DFT results

At the r²SCAN level, Ge(Pb) in HPb2PF10 in P-1 (1 in 4) (remark: doubtful: it includes the strain energy of another functional's geometry) shows an energy of substitution of 1.49 eV.